compound  system  theory  remark  transition level above valence band of orthorhombic Hf0.5Zr0.5O2 (+2/0) [eV]  transition level below conduction band of orthorhombic Hf0.5Zr0.5O2 (+2/0) [eV]  transition level above valence band of amorphous SiO2 (+2/0) [eV]  transition level below conduction band of amorphous SiO2 (+2/0) [eV]
an O vacancy near the interface of orthorhombic Hf0.5Zr0.5O2(100) on amorphous SiO2  0.4 Å into the orthorhombic Hf0.5Zr0.5O2 from interface 2, at a site bonded to 1 Hf + 1 Zr  HSE06  one site in one model; this method missed its lab check  4.59  0.97  5.04  2.43